PET-OMAD-S (machine-learned potential) predicts that Cs2ZnCdAs2 (P-4m2) has a bulk modulus of 21 GPa.
v2-sregTM gives TiNi2Al5 (I4/mmm) a density of states within about 0.4 eV of the Fermi energy of 0.324 states/eV per atom.
hybrid DFT (HSE06) gives an Ag substitutional on Au (AgAu) in Sr8RhAu2 (C2/m) (1-in-6 replacement) a substitution energy E_sub of 1.08 eV.
DFT (r2SCAN) gives the neutral H interstitial (H(i)) in Ag4Al3 (R3) (28-atom supercell) a largest displacement of a host atom of 0.255 angstrom.
rev-vdW-DF2 predicts that NiCu2Al (I4/mmm) (remark: doubtful: it includes the strain energy of another functional's geometry) has an E_form of -0.27 eV atom⁻¹.
PBEsol+D3(BJ) predicts that the (100) face of AuAsO4 (I-4) (slab thickness = 15.1 Å) has an EA of 6.22 eV.
DFT (r2SCAN) gives a Cu substitutional on Pd (CuPd) (next to 6 Ca and 3 Sn) in CaPdSn (P31m) (1-in-9 replacement) a lattice parameter a of 7.403 angstrom, a c lattice constant of 4.227 angstrom, a ⟨d⟩ from the doped site to its 9 NNs of 2.994 angstrom and a lattice volume change on a per-atom basis of -0.183 %.
DFT (r2SCAN) predicts that NaAl11N12 (P1) (middle dopant–dopant configuration) (remark: doubtful) has a net spin magnetization integrated over the cell of 4 Bohr magnetons.
DFT (PBEsol) gives a neutral Al vacancy (site 5 of 6) in Ir3RhAl6 (P3m1) (30-atom cell) a density of states within about 0.4 eV of the Fermi energy of 0.487 states/eV per atom.
DFT (r2SCAN) predicts that a neutral Zn-on-Sn antisite (site 1 of 3) in Ca2AgZn3Sn4 (P-4m2) (30-atom cell, from the pure elements) (remark: doubtful) has a formation enthalpy of -0.12 eV.
DFT (r2SCAN) gives the (101) surface of V3Mo2Rh (P4/mmm) (5.7 Å film) a vacuum work function of 3.77 eV.
HSE12s predicts that neutral Ti on the S site (TiS) (3-fold site) in a sheet of titanium trisulfide (32-atom supercell) has an ionisation energy of 5.20 eV.
hybrid DFT (HSE06) predicts that the (100) face of TiMoCu (P4/nmm) (slab thickness = 6.2 Å) (remark: doubtful: it includes the strain energy of another functional's geometry) has a specific surface energy of 2.81 J/m2.
DD-r2SCANH predicts that AgCuCdSiS4 (I-4) has a computed largest energy gap near the Fermi level of 2.369 eV and a computed occupied-unoccupied gap of 2.369 eV.
rMS-RPBEl gives the (100) face of LaRhPF (P4/nmm) (slab thickness = 7.8 Å) a density of states within about 0.2 eV of the Fermi energy of 0.333 states/eV per atom.
DFT (r2SCAN) predicts that a neutral missing F atom (VF) (site 1 of 3) in MgSnFeF6 (C2) (27-atom supercell) has a net spin magnetization integrated over the cell of 11 Bohr magnetons and a maximum spin magnetic moment on a single atom of 3.522 Bohr magnetons.
DFT (r2SCAN) gives a neutral missing Pt atom (VPt) (site 4 of 4) in Y3Pt8Cu (P1) (36-atom supercell) a density of states within about 0.4 eV of the Fermi energy of 0.561 states/eV per atom.
DFT (r2SCAN) gives NiPd3Au3In2 (Cm) a volume of 16.4 Å³/atom.
MS-PBEl predicts that the (100) face of Mg3S2Se (Immm) (slab thickness = 5.6 Å) has a specific surface energy of 0.97 J/m2.
DFT (PBEsol) predicts that a neutral missing As atom (VAs) (site 1 of 3) in In3Al2As5 (C2/m) (vs. pure elements, 30 atoms/cell) has a formation enthalpy of 0.28 eV.
DFT (PBEsol) gives the (001) face of Pu2Pt (Pnma) (slab thickness = 9.2 Å) a vacuum work function of 3.07 eV.
DFT (r2SCAN) predicts that the (001) surface of Ti4CSb2 (I4/mmm) (7.0 Å film) has a mean NN distance of 2.291 angstrom, a slab thickness d between the centres of the outermost atoms of 4.376 angstrom and a shortest interatomic distance of 2.009 angstrom.
DFT (PBEsol) gives a P substitutional on Te (PTe) (site 2 of 5) in MgHg5SeTe5 (P1) (1-in-15 replacement) a computed occupied-unoccupied gap of 0.000 eV.
WC gives the (100) face of RhAl8 (I4/mmm) (slab thickness = 12.6 Å) a vacuum work function of 3.76 eV.
r2SCAN+D3(BJ)-ATM gives a neutral Al vacancy (site 3 of 5) in GaAl7N8 (Amm2) (48-atom cell) (remark: doubtful: the moment doesn't fit the electron count, so bands are partly filled on this k-mesh) a net spin magnetization integrated over the cell of 0.883 Bohr magnetons and a maximum spin magnetic moment on a single atom of 0.413 Bohr magnetons.
rev-vdW-DF2 gives Nb3MoRu2 (P4/mmm) (remark: doubtful) a density of states within about 0.2 eV of the Fermi energy of 0.814 states/eV per atom.
r2SCAN+rVV10 predicts that a neutral S vacancy (site 2 of 3) in WMo3S6Se2 (Imm2) (24-atom cell) has a mean outward relaxation of the nearest neighbours around the defect of -0.033 angstrom and a largest displacement of a host atom of 0.051 angstrom.
hybrid DFT (HSE06) gives the (10-10) surface of Sc3ZnN (R-3c) (5.3 Å film) a vacuum work function of 3.15 eV.
AM05 predicts that the (110) face of Sr2Ca (I4/mmm) (slab thickness = 5.8 Å) (remark: doubtful: it includes the strain energy of another functional's geometry) has a specific surface energy of 0.56 J/m2.
vdW-DF2 predicts that La5PtZn4 (P4/mmm) has a computed electronic band gap of 0.00 eV.
optB88-vdW predicts that Zr5Te4 (I4/m) has a density of states within about 0.4 eV of the Fermi energy of 0.688 states/eV per atom.
SevenNet-0 (machine-learned potential) predicts that CsBi2F7 (Cmmm) has a lowest q = 0 optical phonon frequency ν_opt (minus sign if imaginary) of 41.03 1/cm.